First-principles data

We ran RPBE on S at the asymmetric 82° grain boundary (-1 3 -2)/(-1 0 1) in C54 TiSi2 (lowest arrangement found, 4.97 solute atoms per nm², with a the shortest axis and c the longest) (remark: not checked against measurements; the solute changed the boundary's structure; a lower structure may exist) and found that its mean segregation energy E_seg per solute atom referenced to the lowest-energy site in bulk TiSi2 (negative = favorable) is -3.00 eV.